- AmCl3 (space group P6_3/m), (0001) surface plane, 4.1 Å thin film: HSE (remark: doubtful: it includes the strain energy of another functional's geometry) E_surf -0.06 J/m2
- Ga7As5Sb2 (space group Cm), S_{Sb} center (site 1 of 2), sublattice concentration 1/6: r²SCAN length of lattice vector a 7.100 Å, b-axis lattice constant 4.092 Å, cell length c 23.51 Å, avg. dopant–NN distance (4 neighbors) 2.478 Å, relative change in volume per atom -0.892 %